Simulation summary

r²SCAN+rVV10 gives Mg4Se3S [R3m] an electron density of states mass of 0.23 m_e, an effective density of conduction states at 300 K of 2.8e+18 per cm³, a distance to the next conduction band of 1.29 eV, a hole mass of 2.0 m_e, a hole density of states mass of 3.8 m_e and an effective density of valence states at 300 K of 1.9e+20 per cm³.

r²SCAN gives tetragonal NbHf$_{2}$Ge$_{2}$ [P4/mbm] a quadrupole coupling size (Nb) of 6.71 MHz, a highest NQR line (Nb) of 1.12 MHz, a field gradient Vzz (Ge) of 7.22 ×10²¹ V/m², a field gradient's asymmetry (Ge) of 0.36, a quadrupole coupling size (Ge) of 34.2 MHz and a highest NQR line (Ge) of 5.64 MHz.

r²SCAN+rVV10 gives orthorhombic Bi$_{2}$MgCaNa$_{2}$ [Pmc2$_{1}$] a mean Bader basin volume (Na) of 11.2 Å³, a mean Bader basin volume (Ca) of 16.2 Å³, a mean Bader basin volume (Mg) of 8.7 Å³ and a mean Bader basin volume (Bi) of 63.5 Å³.

r²SCAN+rVV10 gives monoclinic Mg$_{2}$K$_{2}$Se$_{2}$S [C2/m] a distance to the next valence band of 0.15 eV.

r²SCAN predicts that monoclinic Au$_{11}$CaGe [C2/m] has a mean Bader charge (Ca) of 1.55 e, a mean Bader charge (Au) of -0.19 e and a mean Bader charge (Ge) of 0.56 e.

r²SCAN gives La3AlVS7 [P63] a bulk over shear modulus of 1.97, a longitudinal sound speed of 4.79 km/s, a transverse sound speed of 2.63 km/s, a mean sound speed of 2.93 km/s, a Debye temperature of 307 K and a minimum lattice thermal conductivity of 0.69 W/(m K).

r²SCAN gives Sc6RuPd [I4/mmm] a volume of 21.1 Å³ per atom.

HSE06 predicts that Tl2SrSe2 [R-3m] has a theoretical least direct gap of 1.84 eV, a theoretical band gap with spin-orbit coupling of 1.60 eV and a theoretical least direct gap with spin-orbit coupling of 1.60 eV.